Computed values

Calculations on NiRuTaO6 in Cmmm (transition: either) with HSE06 fit to orders yield a Curie-Weiss temperature by the fit to orders in HSE06 of -416 K.

Calculations on Ca4NiO5 in Pmma (transition: Néel) with HSE06 fit to orders yield a Curie-Weiss temperature by the fit to orders in HSE06 of 5 K.

Calculations on Mg4VO5 in R-3m (transition: Néel) with HSE06 fit to orders yield a Curie-Weiss temperature by the fit to orders in HSE06 of -1860 K.

With HSE06 fit to orders, we obtain for CuCoGeO4 in Imma, #74 (transition: Néel) a Curie-Weiss temperature by the fit to orders in HSE06 of 1 K.

Calculations on Cu2GeO4 in I41/a, #88 (transition: Néel) with HSE06 fit to orders yield a Curie-Weiss temperature by the fit to orders in HSE06 of -104 K. Experimentally, Cu2GeO4 (spinel, I41/amd) has a Curie-Weiss temperature of -89 K.

Calculations on ReSi2O6 in P-31m, #162 (transition: Néel) with HSE06 fit to orders yield a Curie-Weiss temperature by the fit to orders in HSE06 of -132 K.

With HSE06 fit to orders, we obtain for FeAlRh2O6 in P-6m2, #187 (transition: Néel) a Curie-Weiss temperature by the fit to orders in HSE06 of -1745 K.

Calculations on Na7CuOs4Ta4O24 in R3, #146 (transition: Néel) with HSE06 fit to orders yield a Curie-Weiss temperature by the fit to orders in HSE06 of -626 K.